Relaxed structures from a DFT study of Sc on Ga's site at the perfect basal screw dislocation in GaN (P63mc)

They can include metastable forms and reference structures, such as a clean host or a free molecule. Learned potentials proposed many of the starting structures, and made any amorphous part.

The defect in the dipole's cell (Ga287N288Sc), relaxed in r2SCAN:
576
Lattice="16.6421 -15.5336 1.5917 16.5744 15.5336 -1.592 0 0 12.7345" pbc="T T T"
N 23.278 7.443 -0.685
Ga 10.358 8.082 -0.626
N 12.201 7.449 -0.475
Ga 21.443 8.09 -0.515
N 21.439 10.044 -0.495
Ga 12.208 10.668 -0.487
N 21.433 4.876 -0.407
Ga 12.214 5.497 -0.417
N 17.862 7.424 -0.411
Sc 15.899 8.043 -0.397
N 15.901 10.112 -0.4
Ga 17.749 10.697 -0.397
N 15.905 4.901 -0.313
Ga 17.776 5.491 -0.326
N 17.743 12.645 -0.322
Ga 15.896 13.262 -0.298
N 12.199 2.256 -0.185
Ga 21.404 2.925 -0.246
N 17.722 2.281 -0.137
Ga 15.892 2.931 -0.146
N 15.928 -0.317 0.137
Ga 17.755 0.331 0.112
N 21.447 -0.321 0.203
Ga 12.239 0.313 0.18
N 3.86 2.276 0.209
Ga 29.744 2.913 0.195
N 17.768 -2.902 0.324
Ga 15.929 -2.267 0.299
Ga 23.253 0.35 0.276
N 26.002 2.248 0.35
N 12.246 -2.918 0.39
Ga 21.462 -2.272 0.419
N 10.428 -0.326 0.378
Ga 10.413 -2.27 0.533
N 23.298 -2.893 0.629
Ga 7.607 2.903 0.562
N 7.609 4.853 0.612
Ga 26.054 5.49 0.63
N 10.406 -5.499 0.654
Ga 23.307 -4.848 0.656
N 27.009 -5.499 0.94
Ga 6.704 -4.848 0.939
Ga 24.208 8.085 0.886
N 6.692 -2.893 0.965
Ga 24.219 2.903 1.032
N 24.224 4.852 0.983
Ga 9.439 5.489 0.966
N 9.423 7.442 0.952
Ga 27.02 -2.268 1.061
N 20.534 7.46 1.104
Ga 13.103 8.084 1.148
N 13.133 10.035 1.113
Ga 20.511 10.681 1.115
N 28.853 -2.917 1.203
Ga 4.856 -2.269 1.175
N 27.037 -0.324 1.216
N 9.39 2.246 1.243
N 13.132 4.848 1.201
Ga 20.511 5.512 1.191
Ga 18.701 8.093 1.188
N 18.67 10.046 1.187
Ga 14.97 10.692 1.2
Ga 6.644 0.351 1.318
N 18.675 4.863 1.282
Ga 14.963 5.484 1.295
N 14.912 7.417 1.296
N 14.971 12.638 1.285
Ga 18.662 13.273 1.28
N 4.838 -0.318 1.391
Ga 28.847 0.32 1.412
N 20.472 2.272 1.386
Ga 13.128 2.904 1.398
Ga 18.65 2.916 1.437
N 32.536 -0.318 1.456
Ga 1.148 0.328 1.481
N 14.968 2.276 1.459
N 15.002 -13.263 1.724
N 18.686 -0.315 1.729
Ga 15 0.324 1.71
Ga 20.511 0.337 1.746
Ga 18.679 -12.611 1.753
N 13.176 -0.322 1.788
N 28.812 2.264 1.777
Ga 4.793 2.927 1.841
N 18.697 -10.661 1.912
Ga 15.016 -10.031 1.921
N 15.009 -2.909 1.907
Ga 18.692 -2.266 1.907
Ga 26.986 2.908 1.944
N 13.181 -10.674 1.987
Ga 20.533 -10.021 1.999
N 15.009 -8.08 1.993
Ga 18.693 -7.438 2.009
N 18.697 -5.488 1.999
Ga 15.009 -4.858 1.994
N 20.529 -2.901 2.011
Ga 13.171 -2.272 1.955
N 24.295 -0.313 2.02
Ga 9.445 0.318 1.961
N 6.588 2.242 2.026
N 20.532 -8.072 2.095
Ga 13.17 -7.447 2.061
N 13.172 -5.499 2.075
Ga 20.537 -4.854 2.072
N 9.47 -8.091 2.235
N 9.464 -2.907 2.167
Ga 24.248 -2.256 2.231
N 26.998 4.851 2.181
Ga 6.66 5.49 2.193
Ga 24.23 -7.448 2.302
N 24.239 -5.493 2.27
Ga 9.474 -4.857 2.259
N 7.637 -5.493 2.509
Ga 26.077 -4.856 2.519
Ga 7.641 -2.256 2.546
N 23.283 7.443 2.502
N 26.07 -2.906 2.611
N 10.38 4.848 2.599
Ga 23.278 5.489 2.587
Ga 10.346 8.084 2.564
N 12.176 7.447 2.725
Ga 21.451 8.094 2.677
N 21.442 10.047 2.691
Ga 12.205 10.67 2.699
N 3.925 -2.9 2.767
Ga 29.775 -2.267 2.823
N 7.687 -0.312 2.757
Ga 26.054 0.319 2.816
N 23.2 2.241 2.753
Ga 10.374 2.905 2.834
N 21.437 4.874 2.78
Ga 12.21 5.498 2.769
N 17.74 7.459 2.775
Ga 15.891 8.089 2.817
N 15.9 10.042 2.785
Ga 17.74 10.68 2.787
Ga 21.405 2.925 2.938
N 15.91 4.854 2.881
Ga 17.742 5.507 2.86
N 17.735 12.632 2.861
Ga 15.896 13.271 2.889
N 2.078 -0.312 3.049
N 29.782 -0.319 2.989
Ga 3.902 0.341 3.032
N 12.2 2.259 3.001
N 17.725 2.27 3.049
Ga 15.894 2.908 3.042
Ga 31.608 0.322 3.065
N 17.757 -13.259 3.322
Ga 15.926 -12.618 3.331
N 15.928 -0.318 3.32
Ga 17.757 0.325 3.297
N 21.446 -0.32 3.387
Ga 12.239 0.315 3.365
N 3.86 2.276 3.393
Ga 29.744 2.912 3.379
N 15.938 -10.669 3.499
Ga 17.773 -10.025 3.51
N 17.768 -2.902 3.507
Ga 15.929 -2.268 3.482
Ga 23.253 0.349 3.46
N 26.002 2.248 3.533
N 21.461 -10.656 3.592
Ga 12.255 -10.034 3.603
N 17.771 -8.075 3.593
Ga 15.931 -7.442 3.585
N 15.934 -5.492 3.587
Ga 17.772 -4.853 3.582
N 12.246 -2.918 3.573
Ga 21.462 -2.271 3.603
N 10.429 -0.325 3.562
N 12.243 -8.084 3.661
Ga 21.462 -7.442 3.702
N 21.467 -5.489 3.681
Ga 12.245 -4.865 3.673
Ga 10.413 -2.269 3.717
Ga 7.606 2.903 3.746
Ga 10.403 -7.451 3.813
N 10.406 -5.499 3.838
Ga 23.306 -4.848 3.839
N 23.298 -2.893 3.813
N 7.607 4.852 3.796
Ga 26.055 5.49 3.814
N 23.297 -8.09 3.873
N 27.006 -5.498 4.125
Ga 6.705 -4.847 4.123
N 6.693 -2.892 4.149
Ga 9.437 5.489 4.15
N 9.416 7.442 4.14
Ga 24.211 8.086 4.071
Ga 27.019 -2.268 4.245
Ga 24.22 2.903 4.216
N 24.226 4.852 4.168
N 20.506 7.461 4.275
Ga 13.129 8.084 4.311
N 13.136 10.034 4.294
Ga 20.507 10.681 4.298
N 28.851 -2.917 4.388
Ga 4.856 -2.27 4.359
N 27.037 -0.324 4.4
N 9.39 2.247 4.427
N 13.145 4.858 4.382
Ga 20.504 5.512 4.371
N 14.97 7.45 4.398
Ga 18.666 8.095 4.361
N 18.666 10.046 4.37
Ga 14.974 10.678 4.377
Ga 6.644 0.35 4.502
N 18.667 4.871 4.458
Ga 14.981 5.501 4.454
N 14.974 12.627 4.463
Ga 18.659 13.268 4.461
N 4.838 -0.319 4.575
N 32.537 -0.314 4.641
Ga 28.848 0.319 4.597
N 14.966 2.267 4.646
N 20.47 2.274 4.57
Ga 13.134 2.91 4.582
Ga 18.647 2.921 4.618
Ga 1.149 0.331 4.666
N 15.002 -13.263 4.908
Ga 18.679 -12.611 4.936
N 18.686 -0.317 4.914
Ga 14.999 0.319 4.895
Ga 20.51 0.338 4.93
N 13.175 -0.325 4.972
N 28.813 2.263 4.961
Ga 4.793 2.926 5.024
N 18.696 -10.661 5.096
Ga 15.016 -10.031 5.105
N 15.009 -2.909 5.09
Ga 13.171 -2.273 5.139
Ga 18.692 -2.267 5.091
Ga 9.445 0.318 5.144
Ga 26.987 2.907 5.128
N 13.182 -10.674 5.171
Ga 20.532 -10.021 5.183
N 15.01 -8.08 5.177
Ga 13.17 -7.447 5.245
Ga 18.693 -7.438 5.192
N 18.696 -5.488 5.183
Ga 15.01 -4.859 5.177
N 20.529 -2.902 5.195
N 24.295 -0.312 5.203
N 6.588 2.242 5.21
N 20.531 -8.072 5.279
N 13.172 -5.499 5.259
Ga 20.537 -4.854 5.256
N 9.472 -8.091 5.42
Ga 9.475 -4.856 5.443
N 9.465 -2.906 5.35
Ga 24.247 -2.256 5.415
N 26.999 4.85 5.365
Ga 6.658 5.489 5.377
Ga 24.226 -7.448 5.488
N 24.238 -5.493 5.454
N 7.638 -5.493 5.693
Ga 26.076 -4.855 5.704
Ga 7.642 -2.256 5.73
N 23.273 7.444 5.681
Ga 10.358 8.082 5.74
N 26.069 -2.905 5.795
N 10.384 4.849 5.781
Ga 23.275 5.489 5.768
N 7.687 -0.312 5.941
N 23.199 2.241 5.936
Ga 12.216 5.499 5.95
N 12.197 7.448 5.892
Ga 21.436 8.092 5.852
N 21.438 10.045 5.872
Ga 12.208 10.668 5.88
N 3.923 -2.901 5.95
Ga 29.777 -2.271 6.006
Ga 26.053 0.319 6
Ga 10.375 2.906 6.016
N 21.433 4.876 5.961
Ga 17.741 5.508 6.043
N 17.74 7.458 5.959
Ga 15.9 8.094 5.969
N 15.902 10.044 5.966
Ga 17.74 10.682 5.97
N 17.735 12.632 6.045
Ga 21.404 2.925 6.121
N 15.907 4.86 6.054
Ga 15.896 13.268 6.07
N 2.078 -0.315 6.231
N 29.783 -0.322 6.173
Ga 3.901 0.34 6.216
N 12.202 2.261 6.183
N 17.724 2.273 6.231
Ga 15.892 2.912 6.222
Ga 31.608 0.324 6.25
N 17.757 -13.257 6.506
Ga 15.925 -12.618 6.515
N 15.929 -0.32 6.504
Ga 12.24 0.316 6.548
Ga 17.757 0.327 6.48
N 21.446 -0.32 6.57
Ga 23.253 0.35 6.643
N 3.859 2.275 6.576
Ga 29.744 2.913 6.562
N 15.938 -10.668 6.683
Ga 17.773 -10.025 6.694
N 17.768 -2.904 6.691
Ga 15.93 -2.269 6.666
N 10.429 -0.325 6.745
N 26.002 2.248 6.717
N 21.46 -10.657 6.776
Ga 12.255 -10.034 6.787
N 12.244 -8.084 6.844
N 17.771 -8.075 6.777
Ga 15.931 -7.442 6.768
N 15.933 -5.492 6.771
Ga 17.772 -4.854 6.766
N 12.246 -2.919 6.757
Ga 21.461 -2.271 6.786
Ga 21.46 -7.442 6.886
N 21.466 -5.489 6.864
Ga 12.246 -4.866 6.857
Ga 10.414 -2.269 6.9
Ga 7.607 2.903 6.929
Ga 10.405 -7.451 6.997
N 10.407 -5.499 7.021
Ga 23.305 -4.848 7.023
N 23.297 -2.893 6.996
N 7.608 4.852 6.978
Ga 26.055 5.49 6.996
N 23.294 -8.091 7.057
Ga 24.209 8.086 7.25
N 27.009 -5.499 7.307
Ga 6.703 -4.848 7.306
N 6.691 -2.893 7.332
N 24.225 4.852 7.349
Ga 9.438 5.489 7.331
N 9.419 7.442 7.315
Ga 27.02 -2.268 7.428
Ga 24.219 2.903 7.399
Ga 4.855 -2.27 7.542
N 14.97 7.45 7.541
N 20.505 7.461 7.457
Ga 13.128 8.085 7.487
Ga 18.665 8.095 7.543
N 13.136 10.035 7.477
Ga 20.507 10.681 7.48
N 28.852 -2.918 7.571
N 27.038 -0.324 7.583
N 9.39 2.246 7.609
N 13.145 4.858 7.565
N 18.667 4.871 7.639
Ga 14.981 5.501 7.628
Ga 20.504 5.512 7.553
N 18.666 10.046 7.553
Ga 14.974 10.678 7.557
N 14.974 12.627 7.645
Ga 18.659 13.268 7.645
Ga 6.644 0.35 7.686
N 4.838 -0.319 7.758
N 32.536 -0.316 7.824
Ga 1.148 0.329 7.849
Ga 28.848 0.318 7.78
N 14.966 2.266 7.827
N 20.47 2.273 7.752
Ga 13.134 2.91 7.765
Ga 18.647 2.921 7.799
N 15.002 -13.262 8.092
Ga 18.679 -12.611 8.12
N 18.686 -0.318 8.096
Ga 14.999 0.318 8.077
Ga 20.51 0.338 8.113
N 28.812 2.263 8.144
N 13.175 -0.326 8.154
Ga 4.793 2.926 8.208
N 18.696 -10.661 8.28
Ga 15.016 -10.03 8.288
N 15.009 -2.909 8.274
Ga 13.171 -2.274 8.322
Ga 18.692 -2.268 8.275
Ga 9.445 0.318 8.328
Ga 26.987 2.907 8.311
N 13.182 -10.674 8.355
Ga 20.532 -10.021 8.367
N 15.01 -8.08 8.361
Ga 13.17 -7.447 8.429
Ga 18.692 -7.438 8.376
N 13.173 -5.499 8.443
N 18.696 -5.488 8.367
Ga 15.01 -4.859 8.361
Ga 20.537 -4.854 8.44
N 20.529 -2.902 8.378
N 24.295 -0.313 8.387
N 6.588 2.242 8.393
N 20.531 -8.072 8.464
N 9.464 -2.906 8.533
N 26.998 4.851 8.548
N 9.47 -8.091 8.601
N 24.238 -5.493 8.636
Ga 9.474 -4.857 8.625
Ga 24.247 -2.256 8.598
Ga 6.66 5.49 8.56
Ga 24.228 -7.448 8.667
N 7.637 -5.493 8.875
Ga 26.076 -4.855 8.885
Ga 7.641 -2.256 8.913
N 23.28 7.442 8.861
Ga 10.348 8.084 8.918
N 26.069 -2.905 8.978
N 10.381 4.847 8.963
Ga 23.276 5.488 8.95
Ga 21.447 8.093 9.027
N 3.923 -2.901 9.133
N 7.687 -0.312 9.124
N 23.2 2.241 9.12
N 21.436 4.874 9.141
Ga 12.21 5.498 9.129
N 12.179 7.447 9.059
N 17.739 7.459 9.143
Ga 15.89 8.09 9.121
N 15.899 10.042 9.147
N 21.441 10.046 9.054
Ga 12.205 10.67 9.061
Ga 29.777 -2.271 9.189
Ga 26.053 0.319 9.184
Ga 10.375 2.905 9.199
N 15.91 4.852 9.227
Ga 17.742 5.506 9.225
Ga 17.74 10.681 9.154
N 17.735 12.632 9.229
Ga 15.896 13.273 9.25
Ga 21.405 2.924 9.303
N 2.078 -0.315 9.415
N 29.783 -0.322 9.356
Ga 3.901 0.34 9.399
Ga 31.608 0.324 9.432
N 12.201 2.257 9.364
N 17.725 2.268 9.412
Ga 15.894 2.907 9.401
N 17.757 -13.258 9.689
Ga 15.926 -12.617 9.698
N 15.927 -0.317 9.689
Ga 12.239 0.314 9.73
Ga 17.757 0.324 9.662
Ga 29.743 2.913 9.746
N 21.447 -0.321 9.753
Ga 23.253 0.349 9.827
N 3.86 2.275 9.76
N 15.938 -10.668 9.867
Ga 17.773 -10.024 9.877
N 12.246 -2.918 9.941
N 17.768 -2.902 9.875
Ga 15.929 -2.267 9.851
N 10.429 -0.326 9.929
N 26.001 2.248 9.901
N 21.461 -10.657 9.96
Ga 12.255 -10.034 9.97
N 12.242 -8.083 10.028
N 17.77 -8.075 9.961
Ga 15.931 -7.442 9.952
N 15.934 -5.492 9.955
N 21.467 -5.489 10.048
Ga 12.245 -4.866 10.04
Ga 17.772 -4.853 9.95
Ga 21.462 -2.272 9.97
Ga 21.462 -7.442 10.07
Ga 10.413 -2.27 10.084
Ga 7.607 2.903 10.113
N 23.298 -8.09 10.24
Ga 10.402 -7.451 10.18
N 10.406 -5.499 10.205
Ga 23.307 -4.848 10.207
N 23.298 -2.893 10.18
N 7.609 4.853 10.162
Ga 26.054 5.49 10.18
Ga 24.208 8.085 10.435
N 27.007 -5.498 10.49
Ga 6.705 -4.847 10.489
N 6.692 -2.892 10.515
N 24.224 4.852 10.533
Ga 9.439 5.489 10.515
N 9.424 7.442 10.502
Ga 27.019 -2.268 10.611
Ga 24.219 2.903 10.583
N 14.911 7.418 10.645
N 20.531 7.459 10.63
Ga 4.856 -2.269 10.725
N 13.131 4.847 10.747
Ga 20.509 5.51 10.733
Ga 13.103 8.084 10.651
Ga 18.7 8.094 10.715
N 13.133 10.036 10.658
N 18.67 10.047 10.735
Ga 14.97 10.692 10.736
Ga 20.511 10.682 10.663
N 28.851 -2.916 10.753
N 27.037 -0.324 10.766
N 9.39 2.246 10.793
N 18.675 4.859 10.813
Ga 14.963 5.484 10.787
N 14.969 12.639 10.822
Ga 18.662 13.274 10.826
N 4.838 -0.318 10.941
Ga 6.644 0.351 10.869
N 20.473 2.271 10.936
Ga 13.128 2.904 10.948
N 32.537 -0.313 11.006
Ga 1.149 0.332 11.031
Ga 28.848 0.319 10.963
N 14.969 2.277 11.014
Ga 18.65 2.913 10.979
N 15.001 -13.261 11.275
Ga 18.679 -12.611 11.303
N 13.177 -0.323 11.338
N 18.685 -0.315 11.282
Ga 15.001 0.326 11.263
Ga 20.511 0.336 11.297
N 28.812 2.264 11.327
Ga 4.793 2.927 11.391
N 13.181 -10.673 11.538
N 18.697 -10.66 11.463
Ga 15.016 -10.03 11.472
N 15.009 -8.08 11.544
Ga 15.009 -4.858 11.545
N 15.009 -2.909 11.458
Ga 13.171 -2.272 11.506
Ga 18.692 -2.265 11.459
Ga 9.444 0.318 11.511
Ga 26.986 2.908 11.495
Ga 20.533 -10.02 11.55
N 20.532 -8.072 11.647
Ga 13.169 -7.447 11.613
Ga 18.693 -7.438 11.56
N 13.172 -5.499 11.627
N 18.697 -5.488 11.551
Ga 20.537 -4.854 11.623
N 20.529 -2.901 11.562
N 24.295 -0.312 11.57
N 6.588 2.242 11.577
N 9.464 -2.907 11.717
N 26.998 4.851 11.732
Ga 6.66 5.489 11.744
N 9.469 -8.091 11.786
N 24.239 -5.493 11.821
Ga 9.474 -4.857 11.809
Ga 24.248 -2.256 11.782
Ga 24.23 -7.448 11.853
N 7.636 -5.493 12.059
Ga 26.077 -4.856 12.07
Ga 7.641 -2.256 12.097
N 10.383 4.849 12.148
Ga 23.276 5.489 12.136
N 26.07 -2.906 12.162
N 3.925 -2.9 12.316
N 7.687 -0.312 12.308
N 23.2 2.242 12.304
Ga 29.774 -2.266 12.372
Ga 26.054 0.319 12.367
Ga 10.374 2.906 12.384
N 29.782 -0.319 12.54
N 2.079 -0.311 12.597
Ga 3.902 0.341 12.582
Ga 31.608 0.322 12.617
N 17.757 -13.256 12.873
Ga 15.925 -12.618 12.882
N 15.938 -10.668 13.05
N 21.461 -10.656 13.143
Ga 17.773 -10.025 13.061
N 17.771 -8.075 13.145
Ga 15.931 -7.442 13.136
N 15.934 -5.492 13.138
Ga 17.772 -4.853 13.133
Ga 12.254 -10.034 13.154
N 12.242 -8.084 13.211
N 21.467 -5.489 13.232
Ga 12.245 -4.865 13.224
Ga 21.462 -7.441 13.253
N 23.298 -8.09 13.424
Ga 10.402 -7.451 13.364
